{"formula": "TiV2Fe", "sg": "Immm", "xc": "r²SCAN", "N(E) within ~0.2 eV of EF [states/eV per atom]": 0.559, "mean Fermi velocity ⟨vF⟩ [10⁵ m/s]": 4.490, "polycrystalline shear modulus in the Voigt-Reuss-Hill approximation [GPa]": 91.52, "modulus of elasticity (Hill average) [GPa]": 238.0, "Poisson's ratio (Voigt–Reuss–Hill average)": 0.300, "longitudinal sound velocity vl (polycrystalline) [km s⁻¹]": 6.985}
{"formula": "Sb2AsTe2", "sg": "No. 12", "xc": "rev-vdW-DF2", "N(E) within ~0.2 eV of EF [states/eV per atom]": 0.265}